ordered Sn<sub>0.75</sub>Ge<sub>0.25</sub>O in P1 / r²SCANh (remark: doubtful: it includes the strain energy of another functional's geometry) / excess enthalpy over a mechanical mixture of Pca21 GeO and Pca21 SnO -6.753 meV per atom